Simulation summary

Q: What does DFT (r2SCAN) give for Y$_{8}$GeAs$_{3}$Se$_{4}$ (R-3m, rhombohedral)?
A: The mean Bader charge (Y) is 1.77 e, the mean Bader charge (Ge) is -2.16 e, the mean Bader charge (As) is -1.96 e and the mean Bader charge (Se) is -1.53 e.

Q: What does DFT (r2SCAN) give for La$_{4}$CoZn (F-43m, cubic)?
A: The field gradient Vzz (Co) is 4.42 ×10²¹ V/m², the field gradient's asymmetry (Co) is 0.00, the quadrupole coupling size (Co) is 44.9 MHz, the highest NQR line (Co) is 9.61 MHz, the field gradient Vzz (Zn) is -0.40 ×10²¹ V/m² and the field gradient's asymmetry (Zn) is 0.00.

Q: What does r2SCAN+rVV10 shifted to the HSE06 gap give for C$_{24}$H$_{28}$B$_{2}$CaN$_{16}$O$_{2}$ (P-1, triclinic)?
A: The refractive index at 589 nm (at 40° from b) is 1.68, the refractive index at 589 nm (at 50° from a) is 1.69 and the refractive index at 589 nm (at 35° from c) is 1.73.

Q: What does r2SCAN+rVV10 give for AlAsS$_{4}$ (I-4, tetragonal)?
A: The electron mass (in the ab plane) is 0.82 m_e and the electron mass (along c) is 0.54 m_e.

Task: estimate the DFT (r2SCAN) result for Y5Pt2As (I4/mcm).
Answer: wavelength (dip in reflectance) 470 nm and reflectance (dip in reflectance) 34 %

Task: estimate the DFT (r2SCAN) result for ScAuZn (Immm).
Answer: nearest neighbours (Zn–Zn) 2.47 Å, nearest neighbours (Au–Zn) 2.56 Å and nearest neighbours (Sc–Au) 2.95 Å

Task: estimate the r2SCAN+rVV10 result for CeInSiS$_{4}$ (P-1, triclinic).
Answer: formation energy -1.30 eV/atom

Task: estimate the DFT (r2SCAN) result for Ta$_{2}$PdAl$_{3}$ (P6$_{3}$/mmc, hexagonal).
Answer: nearest neighbours (Pd–Al) 2.51 Å and nearest neighbours (Ta–Ta) 2.86 Å

Task: estimate the DFT (r2SCAN) result for RbBaScSi$_{3}$O$_{9}$ (P2$_{1}$/c, monoclinic).
Answer: electron mass (along b) 0.43 m_e and electron mass (across that direction) 0.62 m_e

Task: estimate the DFT (r2SCAN) result for CaAg$_{3}$Al$_{5}$ (Cmcm, orthorhombic).
Answer: volume 19.6 Å³/atom

Q: What does r2SCAN+rVV10 give for LiAl5Se8 (P-42m)?
A: The mean electron effective mass is 0.43 m_e.

Q: What does DFT (r2SCAN) give for BaScIn (P4/nmm, tetragonal)?
A: The sunlight absorbed by an opaque piece is 52 %, the daylight through a 10 nm film is 34 %, the width of hyperbolic range is 0.00 eV and the mean interband ε2 from 800 to 2500 nm is 22.